Computed values

At the r2SCAN meta-GGA level, Ga2BiSb (space group P-4m2) shows a GaSb–GaBi mixing energy (F-43m endmembers as reference) of 6.916 meV atom⁻¹.